Simulation summary

regular Si-Si bond with added 2 H near the interface of SiO2 on relaxed Si0.5Ge0.5(001), 0.7 Å into the Si0.5Ge0.5 from interface 2; r2SCAN meta-GGA (remark: one site in one model; this method missed its lab check); Si–H separation at charge state 0: 1.493 Å; harmonic wavenumber of the Si-H stretching vibration for charge state 0: 2134 cm^-1; Si-H stretch wavenumber with anharmonic correction, charge 0: 2051 cm^-1; harmonic ω(Si-D) at charge state 0: 1535 cm^-1; ν_anh(Si-D), charge 0: 1493 cm^-1